formula; space group; system; method; ΔEf [eV/atom]
SrxCa1−xWO4 (x = 0.65); I41/a, No. 88; random substitutional alloy; r²SCAN; -2.88
monoclinic SrBiO3; -; -; r²SCAN; -2.00
IrxNi1−xGe (x = 0.25); Pnma, No. 62; random substitutional alloy; r²SCAN; -0.30
Mn3Fe4V6O24; P-1, No. 2; -; r²SCAN+U; -2.17
SrScTbS4; Pnma, No. 62; random substitutional alloy; r²SCAN; -2.38
Sc4C5; Pbam, No. 55; -; r²SCAN; -0.55
Sc0.631Y0.369N; Fm-3m; random alloy; r²SCAN; -2.04
Zr1.25Sc3.75Si3; P63/mcm, No. 193; random substitutional alloy; r²SCAN; -0.81
Cu2CdSnTe0.4S3.6; I-42m; random alloy; r²SCAN+rVV10; -0.48
Sr4Ni; Cmce, No. 64; -; r²SCAN+rVV10; 0.04
HfxZr1−xSiO4 (x = 0.75); I41/amd, No. 141; random substitutional alloy; r²SCAN; -3.44
Mn2CrO5; P-1, No. 2; -; r²SCAN; -2.14
CrVS4; C2, No. 5; -; r²SCAN+rVV10; -0.91
CrxFe1−xB4 (x = 0.5); Pnnm, No. 58; random substitutional alloy; r²SCAN; -0.18
CaMn8S16; P-3m1, No. 164; -; r²SCAN+rVV10; -0.93
TaxZr1−xIr3 (x = 0.5); Pm-3m, No. 221; random substitutional alloy; r²SCAN; -0.79